an adlayer of atomic Br on W(110), 1.14 nm² cell by optB88-vdW//rev-vdW-DF2 → average formation energy per adsorbate at a coverage of 8.8 nm⁻², relative to gas-phase Br2 -2.23 eV, average formation energy per adsorbate at a coverage of 10.5 nm⁻², relative to gas-phase Br2 -1.95 eV
Mo(OH)Cl4(ads) → MoOCl4(ads) + H(ads) on hexagonal MoSi2(10-11) (Si termination) by rev-vdW-DF2 (remark: the surface itself rearranges) → d_TS(O-H), breaking bond 1.28 Å, absolute value of the transition-state imaginary frequency, frozen slab 1287 cm^-1, q_ads(TS), net Bader charge -2.45 e, ZPE correction to the forward barrier -0.18 eV
Ge(100)-(2×1) slab with one OH at the same end of every dimer in a row and one H at the opposite end, surface O atom (bonded to Ge, and to B of the adsorbate; level with the adsorbate-free surface's top heavy atom) beside the adsorbed product of the step O-H* + BCl3 → O-BCl2* + HCl, at a coverage of 0.78/nm² by HSE06 ΔSCF on r2SCAN+rVV10 geometries (remark: its lab check passed, but had no case like this; the product may have lower forms) → O 1s binding energy (referenced to the vacuum level of the adsorbate-free surface, calibrated to one measured line) 536.38 eV
Ga single atom on defective free-standing 1H-TaS2 monolayer with one missing Ta atom by r2SCAN+rVV10 on rev-vdW-DF2 geometries (remark: this method missed its lab check; noisy, as this method makes the sheet falsely magnetic) → E_bind at the most favourable binding site, free-atom reference, positive when bound 5.80 eV, relative energy of the permeation transition state (reference: isolated atom) -3.17 eV, energy relative to an adatom on the pristine sheet at its deepest site -2.74 eV, energy at the top of the pass-through path measured from the adatom state on the pristine monolayer -0.11 eV
acid dissociation C6H10NO6⁺ ⇌ C6H9NO6 + H⁺ in water, ligand, in any protonation state: nitrilotriacetate by r2SCAN-D4/SMD//B3LYP-D4 with no outer waters and a literature proton hydration energy (remark: the same calculation in ωB97M-V/SMD missed its lab check; the method's mean absolute error on like measurements is 3.4 log units) → acidity constant pK_a at 25 °C 0.6
polar AbA BcB configuration of parallel bilayer WSe2, compressive normal stress of 0.5 GPa across the layers, letters run bottom to top, capital letters denote anions by rev-vdW-DF2 (remark: not checked against measurements; sensitive to the choice of valence shells) → interlayer distance between facing atomic planes 3.120 Å
NH2/NH-terminated β-Si3N4(0001) (6.0 NH2 nm⁻², 6.0 NH nm⁻²), band of the antisymmetric N-H stretch of weakly hydrogen-bonded NH2 bonded to Hf and Si (one mode per cell) at the reacting site after the step N-H* + Hf(OMe)4 → N-Hf(OMe)3* + MeOH, A_cell = 1.5 nm² by r2SCAN+rVV10 (remark: not checked against measurements; the product may have lower forms) → per-cell infrared absorption intensity for light polarized normal to the surface 3.2 km/mol
clean Ru(0001) vs. amorphous Al2O3 with 7.2 OH/nm², initial uptake of tricarbonyl(trimethylenemethane)ruthenium after the inhibitor butylphosphonic acid (100 Pa; a full layer wherever it stays), precursor supplied at 10 Pa by transition-state theory on r2SCAN+rVV10 (no better than guessing on published processes) (remark: this method missed its lab check on sticking probabilities; first steps on ideal surfaces, not a film's selectivity; one patch of a glass that a learned potential made; the slab has a lower form; this approach missed its lab check on selectivity; uptake on Ru(0001) is rough) → log10(R_Ru(0001)/R_Al2O3) for uptake at 150 °C -29.9